Simulation summary

Task: estimate the r²SCAN+rVV10 result for MgAl2S4/MoSe2 bilayer.
Answer: E_bind 14.3 meV/Å², interlayer separation 3.68 Å and dipole-induced potential step at the interface -0.0774 eV

Q: What does r²SCAN+rVV10 give for Ba2SnO4(001) deposited on BaCu2Se2(100)?
A: The work of separation W_sep is 1.06 J/m², the shortest interatomic distance across the interface is 1.83 Å and the interfacial dipole shift is -2.36 eV.

Task: estimate the r²SCAN+rVV10 with HSE06 band edges result for an Au(100) contact to RuSi(100) (remark: this method failed a lab check: a barrier's change between two metals on one substrate).
Answer: ΦBn 0.431 eV and ΦBp 0.265 eV

Q: What does r²SCAN+rVV10 with HSE06 band edges give for I4/mmm Sr2TiO4(110) on P2/c MgWO4(010)?
A: The valence band step from the substrate to the film is 0.917 eV and the conduction band step from the substrate to the film is -0.362 eV.

Q: What does DFT-r2SCAN give for Ge(111) with a Pd2Ge overlayer?
A: The areal energy density of the interface is 0.756 J/m².

Q: What does HSE06 + spin-orbit coupling give for the Ge0.875Sn0.125/Si0.34375Ge0.5625Sn0.09375 heterojunction, coherently strained to (001)-oriented Ge?
A: The conduction band step from the first layer to the second layer is 0.0669 eV, the valence band step from the second layer to the first layer is 0.393 eV and the calculated Eg(second layer) is 0.843 eV.

Q: What does r²SCAN+rVV10 with HSE06 band edges give for I4/mmm Ba4Sb2O(001) on P63mc ZnO(10-10)?
A: The valence band step from the substrate to the film is 2.26 eV and the conduction band step from the substrate to the film is 0.690 eV.

Q: What does r²SCAN+rVV10 with HSE06 band edges give for a Pt(100) contact to BaSnO3(100) (remark: this method failed a lab check: a barrier's change between two metals on one substrate)?
A: The ΦBn is 0.580 eV and the ΦBp is 2.00 eV.

Q: What does r²SCAN with HSE06 band edges give for CdS(0001) with a TiN overlayer (remark: this method failed a lab check: a barrier's change between two contacts on one III–V crystal; this method failed a lab check: a barrier's change between two nitrides or other such compounds on Si or Ge)?
A: The ΦBn is 0.167 eV and the ΦBp is 2.00 eV.

Q: What does r²SCAN+rVV10 give for PdCoO2(01-12) deposited on AlAs(110)?
A: The shortest interatomic distance across the interface is 1.81 Å and the interfacial dipole shift is 0.334 eV.

Task: estimate the r²SCAN+rVV10 result for CuAu3(100) deposited on PaN(100).
Answer: work of separation W_sep 2.57 J/m², shortest interatomic distance across the interface 2.99 Å and work function of the film minus that of the substrate 2.37 eV

Task: estimate the r²SCAN+rVV10 result for Fm-3m SrSe(100) on F-43m AlSb(100).
Answer: work of separation W_sep 0.715 J/m², shortest interatomic distance across the interface 2.53 Å and interfacial dipole shift -2.11 eV

Task: estimate the r²SCAN+rVV10 result for Ho(10-10) deposited on cubic CdS(110) (remark: this method failed a lab check: work of separation).
Answer: work of separation W_sep 2.51 J/m²

Task: estimate the r²SCAN+rVV10 result for LaCd(111) deposited on Mg(0001).
Answer: work of separation W_sep 1.46 J/m², shortest interatomic distance across the interface 2.92 Å and work function of the film minus that of the substrate -0.221 eV

Q: What does r²SCAN+rVV10 give for BaTe(100) deposited on Ca2Si(001)?
A: The work of separation W_sep is 0.648 J/m², the shortest interatomic distance across the interface is 3.13 Å and the interfacial dipole shift is -0.171 eV.

Task: estimate the r²SCAN+rVV10 result for cubic GeTe(100) deposited on NaBr(100).
Answer: work of separation W_sep 0.374 J/m², shortest interatomic distance across the interface 3.26 Å and interfacial dipole shift 0.385 eV

Q: What does r²SCAN+rVV10 give for ScPt3(100) deposited on RbDyS2(10-11)?
A: The shortest interatomic distance across the interface is 2.33 Å and the interfacial dipole shift is 2.46 eV.

Task: estimate the r²SCAN+rVV10 result for Y5Ge3(10-10) deposited on BaMg2P2(10-11) (remark: this method failed a lab check: work of separation).
Answer: work of separation W_sep 1.40 J/m²

Q: What does DFT-r2SCAN give for intermetallic ScZr2In in #123?
A: The G is 41 GPa and the Young's modulus E is 106 GPa.

Task: estimate the r²SCAN+rVV10 with HSE06 band edges result for Rb2ZnCl4(001) with a Cs2HgO2(110) overlayer.
Answer: valence band step from the substrate to the film 2.66 eV and conduction band step from the substrate to the film 0.107 eV

Q: What does DFT-r2SCAN give for Mg2Ir5SiB2 in P4/mbm?
A: The total magnetic moment per atom is 0.00 μB/atom.

Task: estimate the r²SCAN+rVV10 result for Au(111) deposited on SrPd2(111).
Answer: work of separation W_sep 2.34 J/m², shortest interatomic distance across the interface 2.73 Å and work function of the film minus that of the substrate 2.55 eV

Task: estimate the r²SCAN+rVV10 with HSE06 band edges result for a LaSn3(110) contact to ZnSe(110) (remark: this method failed a lab check: a barrier's change between two metals on one substrate).
Answer: ΦBn 0.709 eV and ΦBp 1.63 eV

Task: estimate the r²SCAN+rVV10 with HSE06 band edges result for an Ag(100) contact to In2Si2O7(010), coincidence cell 3 (remark: this method failed a lab check: a barrier's change between two metals on one substrate).
Answer: ΦBn 1.71 eV and ΦBp 3.07 eV

Task: estimate the r²SCAN with HSE06 band edges result for Yb on ZnSe(001) (remark: this method failed a lab check: a barrier's change between two contacts on one III–V crystal; this method failed a lab check: a barrier's change between two nitrides or other such compounds on Si or Ge).
Answer: ΦBn -0.129 eV and ΦBp 2.42 eV

Q: What does r²SCAN+rVV10 give for P63mc PbI2(0001) [4H polytype] on R-3m RbSmO2(10-14)?
A: The work of separation W_sep is 0.256 J/m², the shortest interatomic distance across the interface is 3.31 Å and the interfacial dipole shift is 0.561 eV.

Q: What does r²SCAN+rVV10 with HSE06 band edges give for MoSe2(0001) with a CrGeTe3(0001) overlayer?
A: The valence band step from the substrate to the film is 0.289 eV and the conduction band step from the substrate to the film is -0.453 eV.

Task: estimate the DFT-r2SCAN result for AlGaAs2(110) with a RuAl overlayer.
Answer: areal energy density of the interface 1.05 J/m²

Q: What does r²SCAN+rVV10 with HSE06 band edges give for a PtCoO2(01-12) contact to MoO3(100) (remark: this method failed a lab check: a barrier's change between two metals on one substrate)?
A: The ΦBn is 0.257 eV and the ΦBp is 2.95 eV.

Task: estimate the HSE06 with r²SCAN's spin-orbit shift result for PtSeS/HgI2 bilayer.
Answer: calculated Eg(bottom layer) 2.56 eV and calculated Eg(top layer) 2.11 eV

Q: What does HSE06 + spin-orbit coupling give for GaAs/In0.5Al0.25Ga0.25As0.3125P0.6875 on In0.5Al0.25Ga0.25As0.3125P0.6875(001)?
A: The conduction band step from the first layer to the second layer is 0.240 eV, the valence band step from the second layer to the first layer is 0.407 eV, the calculated Eg(first layer) is 1.10 eV and the calculated Eg(second layer) is 1.75 eV.

Task: estimate the r²SCAN+rVV10 result for Pm-3m NiAl(110) on Pm-3m CoGa(110).
Answer: work of separation W_sep 3.84 J/m², shortest interatomic distance across the interface 2.44 Å and work function of the film minus that of the substrate -0.153 eV